* fluorite-type chromium dioxide [Fm-3m, cubic]: PET-OMat-S (machine-learned potential) lowest ω_opt(Γ) (< 0 if imaginary) 408.7 1/cm
* Na2Bi2O2SSe [P4mm], +1.5% uniaxial strain along [001]: DFT-r2SCAN lowest ω_opt(Γ) (< 0 if imaginary) -39.75 1/cm, one-third of the trace of the high-frequency dielectric tensor 7.168, long-wavelength index of refraction (isotropic average) 2.677
* intermetallic SrLiBi [P-6m2, hexagonal]: PET-OMat-S (machine-learned potential) lowest ω_opt(Γ) (< 0 if imaginary) 68.96 1/cm
* indium cadmium antimonide (InCdSb) [P63mc, hexagonal]: DFT-PBEsol lowest ω_opt(Γ) (< 0 if imaginary) 44.21 1/cm
* strontium tin fluoride (SrSnF6) [R-3, rhombohedral]: DFT-PBEsol lowest ω_opt(Γ) (< 0 if imaginary) 72.67 1/cm, one-third of the trace of the high-frequency dielectric tensor 2.457, long-wavelength index of refraction (isotropic average) 1.567, optical anisotropy Δn (ne − no) 0.041
* calcium zinc oxide (CaZn3O4) [Amm2, orthorhombic]: rigid-ion Morse (force field) lowest ω_opt(Γ) (< 0 if imaginary) 40.83 1/cm
* cesium potassium silver antimonide (Cs3K2AgSb2) [R-3m, rhombohedral], (0001)-plane biaxial strain: -4.5%: PET-OMAD-S (machine-learned potential) lowest ω_opt(Γ) (< 0 if imaginary) 42.19 1/cm
* ordered Mg0.5Hg0.5S [R-3m, rhombohedral]: DFT-r2SCAN lowest ω_opt(Γ) (< 0 if imaginary) 83.79 1/cm, one-third of the trace of the high-frequency dielectric tensor 5.362, long-wavelength index of refraction (isotropic average) 2.316, optical anisotropy Δn (ne − no) 0.820